| compound | symmetry | system | functional | surface energy [J m-2] |
|---|---|---|---|---|
| Bi$_2$BrDyO$_4$(102) surface | P4/mmm | O termination above O and Bi | r²SCAN | 0.59 |
| GeScSe$_5$Sr$_2$(100) surface | Cmc2$_1$ | a half-occupied layer of GeScSe5Sr2 termination above GeScSe5Sr2 | r²SCAN+rVV10 | 0.71 |